First-principles data

Al3 Mn1 Os1 (P4/mmm) by r2SCAN → V/N 14 Å³ per atom
lead metaniobate (PbNb2O6) (P-31c) by HSE06 → calculated bandgap energy 3.7 eV
Bi1 Sc1 Se2 (R-3m) by r²SCAN+rVV10 → shear modulus of elasticity 18 GPa, E 49 GPa
chalcopyrite MgSiAs2 (I-42d), temperature: 300 by Boltzmann equation in PET-MAD, on a structure that the potential relaxed and DFT didn't → fractional contribution of the wave-like channel to κ_ph at room temperature from the BTE using a machine-learning potential (MLP) 0.55 %, proportion of heat-carrying phonon scattering due to 4-phonon interactions at room temperature (Peierls-Boltzmann equation, machine-learning force field) 10.9 %, phonon mean free path at 50% cumulative lattice thermal conductivity at room temperature (BTE, machine-learning potential) 253.8 nm, BTE-calculated a-axis lattice thermal conductivity κ_L at room temperature using a machine learning potential (MLP) 24.98 W/(m K), lattice thermal conductivity κ_b at room temperature from BTE calculations with an ML potential 24.98 W/(m K), lattice thermal conductivity κ_L in the c direction at room temperature from the phonon BTE with a machine learning interatomic potential 25.78 W/(m K)
Ag2 Al2 Hg1 (I4/mmm) by r²SCAN+rVV10 → shear modulus of elasticity 12 GPa, E 34 GPa
ZnS2 (Pa-3), (201) surface by r2SCAN → surface energy per unit area 0.4 J/m²
Al1 Ca1 N3 Ti1 (Cmcm) by HSE06 → calculated direct gap E_g^dir 2.13 eV, density ρ 3.53 g/cc, ΔE vs. competing phases 325 meV/atom
Bi4 F1 O11 Rb4 (I4/mmm) by r²SCAN+rVV10 → heat of formation -1.4 eV/atom
Ge1 Ir2 Te3 (P2_1) by r²SCAN+rVV10 → magnetization M 0.0 μB/atom
Cs2 Se4 Si1 Sr1 (P2_1/c) by r2SCAN → heat of formation -1.5 eV/atom
BaScHfSbSe6 (Pc) by HSEsol → calculated bandgap energy 1.7 eV
Ge1 Se1 Sn1 Te1 (P2_1/m), temperature: 900, bands: hse06, doping: 19 by Boltzmann transport with scattering in proportion to the density of states (r²SCAN's bands fitted to HSE06's, with spin-orbit coupling) → Seebeck coefficient at 900 K and an electron concentration of 10¹⁹ cm⁻³ (scattering rate proportional to the DOS) -252 μV K⁻¹, thermoelectric power for 10¹⁹ holes/cm³ at 900 K in the DOS scattering model 246 μV K⁻¹